{"compound": "CoFe", "space_group": "R-3m", "method": "PBEsol", "formation energy [eV/atom]": 0.1}
{"compound": "sodium bismuth ruthenium oxide (NaBiRu₂O₆)", "space_group": "#99", "method": "WC", "remark": "doubtful: it includes the strain energy of another functional's geometry", "formation energy [eV/atom]": -1.2}